{"formula": "monoclinic gallium sesquioxide", "case": "Ti(Ga)–Ge(Ga) complex, charge +1, spin 1/2, on the Ga site with 4 O at a mean 1.84 Å and the Ga site with 6 O at a mean 2.00 Å, about C1 symmetry, nucleus: Ga with 4 O at 1.82 to 1.88 Å, 3.32 Å from the atom with the most spin", "xc": "r2SCAN on HSE06 geometries", "remark": "rough, as it's sensitive to the k-mesh; the isotropic part lacks core polarization; in a test radical the isotropic part was over 25% off the all-electron value", "⁶⁹Ga isotropic hyperfine coupling [MHz]": 58.9, "Ga-69 dipolar hyperfine constant A_dip (A∥ = A_iso + 2A_dip) [MHz]": 1.27}
{"formula": "wurtzite GaN", "sg": "P63mc", "case": "Fe on Ga's site next to S on N's site, charge +1, spin 5/2, about C3v symmetry, nucleus: Ga with 4 N at 1.94 to 1.98 Å, 4.77 Å from the atom with the most spin", "xc": "PBEsol on HSE06 geometries", "remark": "the isotropic part lacks core polarization", "⁶⁹Ga isotropic hyperfine coupling [MHz]": 5.95, "Ga-69 dipolar hyperfine constant A_dip (A∥ = A_iso + 2A_dip) [MHz]": 0.76}
{"formula": "cubic gallium monophosphide", "case": "Si(Ga)–O(P) complex, charge -1, spin 1/2, about C1 symmetry, nucleus: Ga with 3 P at 2.42 to 2.57 Å and 1 Ga at 2.81 Å, with the most spin", "xc": "PBEsol on HSE06 geometries", "remark": "this charge is never the stable one; the isotropic part lacks core polarization", "⁶⁹Ga isotropic hyperfine coupling [MHz]": 1958, "Ga-69 dipolar hyperfine constant A_dip (A∥ = A_iso + 2A_dip) [MHz]": 10.2}
{"formula": "bixbyite diindium trioxide", "sg": "Ia-3, cubic", "case": "F(i)–Ga(In) complex, charge 0, spin 1/2, on the In site with 6 O at a mean 2.18 Å, about C1 symmetry, nucleus: Ga with 6 O at 1.93 to 2.12 Å, part of the defect, 1.95 Å from the atom with the most spin", "xc": "DD-PBE0 on HSE06 geometries", "remark": "the isotropic part lacks core polarization", "⁶⁹Ga isotropic hyperfine coupling [MHz]": -89.3, "Ga-69 dipolar hyperfine constant A_dip (A∥ = A_iso + 2A_dip) [MHz]": -1.08}
{"formula": "cubic gallium monoarsenide", "case": "Se(As)–N(As) complex, charge 0, spin 1/2, about Cs symmetry, nucleus: Ga with 1 N at 2.06 Å and 3 As at 2.50 to 2.52 Å, 3.36 Å from the atom with the most spin, mean of 2 alike", "xc": "DD-PBE0 on HSE06 geometries", "remark": "this charge is never the stable one; the cell is far too small for this state; the isotropic part lacks core polarization", "⁶⁹Ga isotropic hyperfine coupling [MHz]": 430, "Ga-69 dipolar hyperfine constant A_dip (A∥ = A_iso + 2A_dip) [MHz]": 3.22}
{"formula": "InGaZnO4", "sg": "P2/m", "case": "Rh on Ga's site, Ga and Zn ordered in rows, charge -1, spin 1/2, about Cs symmetry, nucleus: Ga with 5 O at 1.87 to 2.15 Å, 5.51 Å from the atom with the most spin", "xc": "r2SCAN on HSE06 geometries", "remark": "rough, as it's sensitive to the k-mesh; the isotropic part lacks core polarization; in a test radical the isotropic part was over 25% off the all-electron value", "⁶⁹Ga isotropic hyperfine coupling [MHz]": 8.60, "Ga-69 dipolar hyperfine constant A_dip (A∥ = A_iso + 2A_dip) [MHz]": 0.56}
{"formula": "α-aluminum(III) oxide", "case": "Ga(Al)–C(O) complex, charge +1, spin 1/2, about C1 symmetry, nucleus: Ga with 5 O at 1.89 to 2.11 Å and 1 C at 2.01 Å, part of the defect, 2.01 Å from the atom with the most spin", "xc": "DD-PBE0 on HSE06 geometries", "remark": "this charge is never the stable one; the isotropic part lacks core polarization", "⁶⁹Ga isotropic hyperfine coupling [MHz]": 149, "Ga-69 dipolar hyperfine constant A_dip (A∥ = A_iso + 2A_dip) [MHz]": 16.9}